Calculated properties

Crystal & Space group & System & Theory & Remark & Result \\
\hline
Σ37 (610)[001] symmetric tilt grain boundary in fcc Au & - & - & PBEsol + Landauer transport & the same calculation in r2SCAN missed its lab check; a lower structure may exist & area-normalized resistance 0.198 fΩ m²; average reflection probability R 14.8 %; G/A (Landauer) 0.7467 ×10¹⁵ S/m² \\
α-quartz O$_2$Si & - & interstitial potassium atom paired with a gallium-for-silicon substitution, charge +1, spin 1/2, about C1 symmetry, nucleus: Si with 4 O at 1.60 to 1.62 Å, 3.53 Å from the atom with the most spin & r2SCAN on HSE06 geometries & HSE06, which gave the structure, may spread the hole too far; the isotropic part lacks core polarization & ²⁹Si a$_{iso}$ 10.4 MHz; silicon-29 dipolar hyperfine coupling constant (A∥ − A$_{iso}$)/2 -0.35 MHz \\
missing O atom near the interface of amorphous Y$_2$O$_3$ with amorphous SiO$_2$ & - & site with 2 Si and 1 Y neighbors in amorphous SiO$_2$, 0.2 Å away from interface 1 & HSE & one site in one model & net spin moment, q = 0 0.00 μB; shortest distance between Si atoms on opposite sides of the vacancy, charge state 0 2.42 Å \\
β-Si$_3$N$_4$(10$\bar{1}$0) surface with 4.5 NH$_2$ and 4.5 NH groups per nm² & - & Br atom (no bond to the surface; accepting 3 H bonds from N) of reacted HBr (split into Br (with no bond to the surface) and H (on N)), adsorbate coverage of 0.76 per nm² & r2SCAN on r2SCAN+rVV10 geometries & other products may be lower & Bader effective charge of bromine in the ground state -0.80 e; final-state Bader charge of Br, including the core-hole charge 0.04 e; change in adsorbate Bader electron population from the ground state to the core-hole state (overestimates electron transfer) 0.17 \\
P2O5-SiO2 glass with an atomic ratio Si:P of 8:1 (model composition Si$_{32}$P$_4$O$_{74}$) & - & reaction P=O + H2 → P(H)-OH of one molecule with one P=O bond, attack on P at one representative 1.45 Å double bond whose O is attached to 1 P, with P–O distances of 1.45, 1.57, 1.57 and 1.58 Å around the attacked atom & r2SCAN+rVV10 & barely checked against measurements; the glass is a bond-switching model; probably about 0.2 eV too low, to judge by coupled cluster on molecules & reaction barrier measured from the free molecule and the empty glass 2.24 eV; activation energy E$_a$ from the lowest-energy pre-reaction state at the bond 2.35 eV \\
TiCl adsorbed on Al-terminated Al3Ti(110) precovered with 5.7 Al(CH3) per nm² & - & 1.4 nm² cell & RPBE//rev-vdW-DF2 & the same calculation in rev-vdW-DF2 missed its lab check on clean surfaces; the layer has a lower arrangement that the search missed; the search may have missed a lower arrangement of the layer & formation energy E$_f$ with respect to solid titanium and gaseous HCl and H$_2$ -1.40 eV; change in adsorption energy relative to the clean surface (positive = weaker binding) 0.12 eV \\
CH$_3$CCC(CH$_3$)O* → CH$_3$CCCCH$_3$* + O* on Co/Si-terminated CoSi$_2$(110) & - & - & harmonic transition-state theory on r2SCAN+rVV10//rev-vdW-DF2 & the same calculation in rev-vdW-DF2 missed its lab check on barriers; the saddle has no imaginary mode on a rigid slab & log10 of the forward rate coefficient in s⁻¹ at 200 °C 5.8; log10 of the forward rate coefficient in s⁻¹ at 300 °C 6.9; log10 of the forward rate coefficient in s⁻¹ at 400 °C 7.6; log10 of the backward rate constant in site⁻¹ s⁻¹ at 300 °C and unit coverages -1.1; log10 of the reactive sticking probability at 300 °C 0.0 \\
monoclinic HfO$_2$ & P2$_1$/c & tungsten-for-hafnium substitution paired with a lanthanum-for-hafnium substitution, charge -1, spin 1, about C1 symmetry, nucleus: La with 7 O at 2.24 to 2.45 Å, part of the defect, 3.36 Å from the atom with the most spin & HSE & hardly checked against measurements for such a metal; the isotropic part lacks core polarization & principal ¹³⁹La hyperfine coupling of smallest magnitude 3.85 MHz; principal ¹³⁹La hyperfine coupling of second-largest magnitude 4.47 MHz; ¹³⁹La A-tensor principal component (largest in magnitude) 5.85 MHz \\
SiH$_2$F-SiH$_3$ + ClO⁻ reaction in water (Si–Si bond oxidation, silicon cluster model) & - & 1 M etchant, +3 explicit H2O, multi-step oxidation & DLPNO-CCSD(T)/CBS//B3LYP-D4 plus ωB97M-V/SMD solvation & this method missed its lab check & G$_{rel}$ of the reactant complex (RC) at 25 °C, with the infinitely separated reactants set to zero 43.2 kJ/mol; ΔG(INT) vs. separated reactants (adduct, 25 °C) -1.2 kJ/mol; Gibbs energy of the second transition state relative to the separated reactants (Si-O forms, Si-Si breaks and O-Cl breaks, 25 °C) 25.5 kJ/mol; G$_{rel}$ of the product complex (25 °C, reference: infinitely separated reactants) -485.7 kJ/mol \\
a-InGaZnO (In:Ga:Zn = 1:4:1) & - & O atom (neighbours Ga at 1.84 Å (which has 4 O), Ga at 1.89 Å (5 O), Ga at 2.22 Å (5 O); 3.43 Å from the defect) at an O vacancy (charge 0; the missing O was bonded to 3 Ga; nearest metals Ga at 1.5 Å, Ga at 1.6 Å, Ga at 2.6 Å, Ga at 3.5 Å and Zn at 3.5 Å), 1 eV smearing, energy calibration from the experimental ZnO peak position & r2SCAN with a full core hole & such values missed their lab check; a learned potential made the glass & O K-edge absorption onset at a cross section of 0.25 Mb 532.11 eV; normalized first moment of the O K-edge XAS spectrum over 528–548 eV 538.63 eV; X-ray absorption peak energy E$_p$ (O K edge, 1st of 4 peaks) 534.1 eV; O K-edge NEXAFS peak energy (2nd peak out of 4) 535.8 eV; oxygen K-edge NEXAFS peak position (3rd peak out of 4) 538.6 eV; location of the 4th of 4 maxima in the O K-edge absorption cross-section 546.1 eV \\
a-InGaZnO (In:Ga:Zn = 3:1:2) & - & O atom (neighbours Ga at 1.99 Å (which has 5 O), Ga at 2.02 Å (5 O), Zn at 2.12 Å (4 O), In at 2.25 Å (6 O)), quenched, defect-free, sample ID 7, 1 eV broadening applied, energy calibrant: measured ZnO peak & r2SCAN with a full core hole & such values missed their lab check; a learned potential made the glass & O K-edge absorption onset at a cross section of 0.25 Mb 531.99 eV; normalized first moment of the O K-edge XAS spectrum over 528–548 eV 538.68 eV; X-ray absorption peak energy E$_p$ (O K edge, 1st of 3 peaks) 534.7 eV; O K-edge NEXAFS peak energy (2nd peak out of 3) 540.5 eV; oxygen K-edge NEXAFS peak position (3rd peak out of 3) 546.2 eV \\
Zr & P6$_3$/mmc & $\mathrm{F_{i}}$ migration & PBEsol on rescaled r2SCAN geometries & not checked against measurements & 3D migration energy barrier E$_m$ without zero-point correction 1.21 eV; 3D diffusion barrier with r2SCAN zero-point correction 1.21 eV \\
Cl loss from WOCl$_4$* to form WOCl$_3$* and Cl* on the Si-terminated (112) facet of tetragonal-phase WSi$_2$ already carrying 14.5 Si adatoms per nm² & - & 1.24 nm² surface supercell & r2SCAN+rVV10//rev-vdW-DF2 & the same calculation in rev-vdW-DF2 missed its lab check on clean surfaces' barriers; the surface itself rearranges; the layer rearranges into a lower form than its reference; the search may have missed a lower arrangement of the layer; the barrier may be too low, as DFT didn't follow the whole path & reaction barrier measured from the adsorbed reactant 0.17 eV; reverse barrier height, E$_b$,rev, from products at infinite separation on the surface 1.40 eV \\
clean Ge(001)-(2×1) surface & - & reaction B(CH3)3(g) → B(CH3)2* + CH3* (dissociative adsorption; the two halves go to the two atoms of one dimer) at whichever two nearby dimer atoms give the lowest path (bare Ge and bare Ge), surface cell area 2.56 nm² & r2SCAN+rVV10 & this method missed its lab check on barriers & activation energy from the adsorbed state 0.50 eV; apparent barrier referenced to separated reactants 0.01 eV; reverse barrier height E$_b$,rev 1.25 eV; ΔE‡_overall, largest rise from any state to a subsequent one 0.50 eV \\
gallium- and yttrium-codoped wurtzite AlN, with 16.7% and 16.7% of cation sites occupied, respectively & - & fully relaxed, one Al$_{32}$Ga$_8$Y$_8$N$_{48}$ SQS, uniform switching through the layered hexagonal (P6_3/mmc) structure & r2SCAN+rVV10 & this method missed its lab check; real films switch at far lower fields & ideal coercive field from the steepest point of the switching energy profile, forward 29.4 MV/cm; E$_c$,int from the path's maximum slope, backward direction 29.5 MV/cm \\
Cl substituting for Cu at the Σ5 (310)[001] symmetric tilt grain boundary in θ-CuAl2 & - & number of solute atoms per unit GB area = 1.1 nm⁻² & r²SCAN & not checked against measurements; may include another fault beside the boundary & E$_{seg}$ (best site, relative to the matching site in bulk CuAl$_2$, negative if bound) -0.62 eV \\
clean Co(0001) surface & - & C atom (bonded to H, 2 C and Hf; one of 10 alike) of intact adsorbed HfCp2Cl2, adsorbate coverage of 1.19 per nm² & PBEsol ΔSCF on r2SCAN+rVV10 geometries & its lab check passed, but had no case like this; the hole is probably overscreened in this small cell; a charge-transfer final state, so the main line may lie higher & C 1s core-level binding energy (CLBE, Fermi-level reference, aligned to one measured peak) 285.08 eV \\
Al$_2$O$_3$/GaN(0001) & - & interstitial H (charge -1; 3.3 Å into the amorphous Al2O3 from the interface at the Ga face (0001) of GaN; nearest its centre are H at 0.0 Å, Al at 1.6 Å and Al at 1.7 Å) in a stack & PBEsol on HSE06 geometries & atoms' shifts narrowly missed their lab check; one small model of the interface; the glass has partly ordered; includes a wider rearrangement of the stack & defect-induced initial-state Al 2p core-level shift for one atom 2.5 Å from the defect center -0.15 eV; defect-induced O 1s core-level binding energy shift (initial-state approximation, single atom at 2.6 Å from the defect centre, lower-valued of 2 groups there) 0.11 eV; defect-induced O 1s core-level binding energy shift (initial-state approximation, single atom at 2.6 Å from the defect centre, higher-valued of 2 groups there) 0.24 eV; defect-induced initial-state Al 2p core-level shift for one atom 2.8 Å from the defect center -0.20 eV; defect-induced Al 2p core-level binding energy shift (initial-state approximation, single atom at 2.9 Å from the defect centre, lower-valued of 2 groups there) -0.39 eV; defect-induced Al 2p core-level binding energy shift (initial-state approximation, single atom at 2.9 Å from the defect centre, higher-valued of 2 groups there) -0.15 eV \\
IrO$_2$ & P4$_2$/mnm & vacancy-mediated migration of hafnium, substitutional on the Ir site, paired with V_Ir & r²SCAN & a structure wasn't relaxed in its final electronic state & Bader charge on Hf in the most stable configuration 2.70 e; μ(Hf) in the lowest-energy state 0 μB; defect-induced volume change upon relaxation, lowest-energy state 0.1 Å^3; shortest Hf-O distance in the lowest-energy state 1.94 Å \\
amorphous In-Zn mixed oxide with a molar In-to-Zn ratio of 5:1 & - & O atom (neighbours In at 2.06 Å (which has 5 O), In at 2.16 Å (5 O), In at 2.32 Å (6 O); 2.36 Å from the defect) at an O vacancy (charge +2; the missing O was bonded to 4 In; nearest metals In at 2.1 Å, In at 2.2 Å, In at 2.4 Å, In at 2.8 Å and In at 3.6 Å), 1 eV smearing, energy calibration from the experimental ZnO peak position & r2SCAN with a full core hole & not checked against measurements; a learned potential made the glass & oxygen K-edge photoabsorption cross section at peak 1 of 4 0.80 Mb; σ$_{abs}$ at O K-edge peak 2 of 4 0.64 Mb; peak absorption cross section σ$_{peak}$ at the oxygen K edge (3rd peak out of 4) 0.44 Mb; O K-edge absorption cross section at the 4th of 4 peaks 0.42 Mb \\
free-standing 4-cation-layer film of hexagonal P-3m1 La$_2$O$_3$ with (0001) faces & - & each face with 3 O swapped for 2 F apiece per 53 Å² cell, 2 × 2 lateral supercell, indexing cell 3.9 × 3.9 × 6.1 Å & one-shot HSE06 on r2SCAN+rVV10 orbitals and geometries & not checked against measurements; the film left that phase as it relaxed, and what it became depends on the search; the phase may yet survive in DFT; the k-mesh can miss a band edge & ionisation potential averaged over the two faces 6.77 eV; χ (mean of both faces) 0.82 eV; calculated bandgap (counting any surface states) 5.95 eV \\
the reaction SiH2Cl2* → SiHCl2* + H* on Si-terminated Mo3Si(110) precovered with 7.4 Br per nm² & - & 1.35 nm² cell & optB88-vdW//rev-vdW-DF2 & the same calculation in rev-vdW-DF2 missed its lab check on clean surfaces' barriers; the saddle has no imaginary mode on a rigid slab; the layer rearranges into a higher form than its reference, and a lower one may exist; it binds differently on the clean surface & difference in gas-referenced transition-state energy between the covered and clean surfaces (covered − clean) 2.18 eV \\
RhCl(PF3)2·(CH3)2NNH2 adduct preceding gas-phase protolysis to Rh(CH3N(CH3)NH)(PF3)2 and HCl & - & spin-zero state & ωB97X-D3(BJ) & - & r_H–Cl (bond formed during the reaction) 2.58 Å; Mayer bond order (MBO) of the H–Cl bond created during the reaction 0.04 \\
h-BN & P63/mmc & Be on B's site next to Si on B's site, at the measured lattice, charge 0, atom: N with 1 B at 1.40 Å, 1 Be at 1.56 Å and 1 Si at 1.62 Å, 1.6 Å from the defect & PBEsol ΔSCF on r2SCAN geometries & such values missed their lab check & ΔBE(N 1s) vs. defect-free bulk -1.32 eV \\
protolytic elimination of HCl from WCl$_4$F + HF to form WCl$_3$F$_2$ in the gas phase & - & - & transition-state theory with Eckart tunneling on PBE0-D3(BJ)//ωB97X-D3(BJ) & the same calculation in ωB97M-V missed its lab check on rates; strong spin-orbit coupling is left out & log10 of the bimolecular rate constant in cm³/(molecule·s) at 100 °C (high-pressure limit) -13.6; log10 of the bimolecular rate constant in cm³/(molecule·s) at 200 °C (high-pressure limit) -13.5; log10 of the bimolecular rate constant in cm³/(molecule·s) at 300 °C (high-pressure limit) -13.3; log10 of the bimolecular rate constant in cm³/(molecule·s) at 400 °C (high-pressure limit) -13.2 \\
a-InGaZnO (In:Ga:Zn = 1:3:6) & - & Ga atom (bonded to 4 O; 2.69 Å from the defect) at an O vacancy (charge +2; the missing O was bonded to 2 Ga and 1 Zn; nearest metals Ga at 1.8 Å, Zn at 1.9 Å, Ga at 2.7 Å, In at 3.1 Å and Zn at 3.1 Å) & LAK on r2SCAN geometries & such values missed their lab check; a learned potential made the glass & C_Q (e²qQ/h) of ⁷¹Ga -10.8 MHz \\
amorphous Ga-Zn mixed oxide with a molar Ga-to-Zn ratio of 5:1 & - & O atom (neighbours Ga at 1.84 Å (which has 4 O), Ga at 1.92 Å (4 O), Ga at 1.93 Å (4 O); 2.0 Å from the defect) at an O vacancy holding one H (charge +1; as H on metal; the missing O was bonded to 3 Ga; nearest metals Ga at 1.9 Å, Ga at 2.0 Å, Ga at 2.3 Å, Ga at 3.4 Å and Ga at 3.4 Å) & LAK ΔSCF on r2SCAN geometries & not checked against measurements; a learned potential made the glass; without the cell's charged background, about 0.2 eV higher per unit of positive charge & core-electron binding energy shift ΔCEBE of O 1s from the O mean in the defect-free film 0.56 eV \\
corundum (Al$_2$O$_3$) & - & interstitial tantalum atom, lowest-energy configuration for each charge state & HSE & not checked against measurements & relaxation volume in charge state +1 with the Fermi level at the valence band maximum 22.7 Å^3; defect relaxation volume in charge state +1 at E$_F$ = E$_{CBM}$ 31.0 Å^3 \\
a-InGaZnO (In:Ga:Zn = 1:3:2) & - & O atom (bonded to 2 Ga and 1 Zn; 3.64 Å from the defect) at an O vacancy with one H 2.2 Å away (charge -1; as H on metal; the missing O was bonded to 3 Ga; the metals nearest to the vacant site are Ga at 1.6 Å, Ga at 1.6 Å, Ga at 2.5 Å, Ga at 3.2 Å and Ga at 3.3 Å) & HSE06 on r2SCAN geometries & such values missed their lab check; a learned potential made the glass; metals trap two of the electrons, and in HSE06 such forms are almost never as stable as charge +1 & ¹⁷O C_Q 5.62 MHz \\
interstitial H near the interface of HfO2 on Ga-terminated GaAs(001) & - & 0.1 Å into the amorphous HfO2 from interface 2, the lower cation-terminated (001) face of GaAs against HfO2, bonded to 1 O at charge +1, bonded to 1 Ga + 1 Hf at charge -1, Fermi level at the VBM of GaAs, against H2 molecules & HISS & one site in one model; the H stays a proton, with its electrons on the stack's own atoms; not checked against measurements & formation energy of the defect with charge q = 0 1.27 eV \\
a-InGaZnO (In:Ga:Zn = 2:1:3) & - & Zn atom (bonded to 4 O; 3.78 Å from the defect) at an O vacancy holding two H (charge 0; as two H on metals; the missing O was bonded to 3 In and 1 Zn; nearest metals In at 2.0 Å, Zn at 2.3 Å, In at 2.5 Å, In at 2.5 Å and Zn at 2.6 Å) & LAK on r2SCAN geometries & such values missed their lab check; a learned potential made the glass & ⁶⁷Zn quadrupole coupling constant (C_Q) -17.3 MHz \\
amorphous In-Ga mixed oxide with a molar In-to-Ga ratio of 1:2 & - & O atom (bonded to 1 In and 2 Ga; 3.61 Å from the defect) (the higher in coupling of 2 such) at an O vacancy with one H 2.7 Å away (charge -1; as H on metal; the missing O was bonded to 1 In and 2 Ga; the metals nearest to the vacant site are Ga at 0.8 Å, In at 2.3 Å, Ga at 2.8 Å, Ga at 3.2 Å and Ga at 3.5 Å) & r²SCAN & such values missed their lab check; a learned potential made the glass; metals trap two of the electrons, and in HSE06 such forms are almost never as stable as charge +1 & ¹⁷O C_Q 6.05 MHz; asymmetry parameter η of the electric field gradient tensor 0.16 \\